DFT results

Within r2SCAN+rVV10, Ba$_4$As$_2$Se (Fd-3m) is found to have an elastic constant (C11) of 29.5 GPa, an elastic constant (C12) of 26.7 GPa and an elastic constant (C44) of 8.7 GPa. LuBiO$_4$ (C2/c) was studied in r2SCAN, where its elastic constant (C11) equals 273 GPa, its elastic constant (C12) equals 70.5 GPa, its elastic constant (C13) equals 166 GPa, its elastic constant (C22) equals 235 GPa, its elastic constant (C23) equals 84.1 GPa and its elastic constant (C33) equals 219 GPa. Within r2SCAN, Hf$_2$BN (Cmcm) is found to have an elastic constant (C11) of 411 GPa, an elastic constant (C12) of 172 GPa, an elastic constant (C13) of 121 GPa, an elastic constant (C22) of 343 GPa, an elastic constant (C23) of 145 GPa and an elastic constant (C33) of 456 GPa. Within r2SCAN+U, clinopyroxene CaCoSi$_2$O$_6$ is found to have an elastic constant (C46) of 1.9 GPa. Within r2SCAN, Tb3O2(SeO3)2Cl (Pnma) is found to have an elastic constant (C44) of 49.4 GPa, an elastic constant (C55) of 27.1 GPa and an elastic constant (C66) of 50.3 GPa. Within r2SCAN, LaRuC$_2$ (Amm2) is found to have an elastic constant (C44) of 16.0 GPa, an elastic constant (C55) of 45.7 GPa and an elastic constant (C66) of 48.9 GPa. Within r2SCAN, MgCuZn (Imma) is found to have an elastic constant (C44) of 67.6 GPa, an elastic constant (C55) of 65.9 GPa and an elastic constant (C66) of 51.1 GPa. Within r2SCAN, Ta$_2$Cr$_3$Cu (P6$_3$/mmc) is found to have an elastic constant (C11) of 272 GPa, an elastic constant (C12) of 135 GPa, an elastic constant (C13) of 135 GPa, an elastic constant (C33) of 408 GPa and an elastic constant (C44) of 83.4 GPa.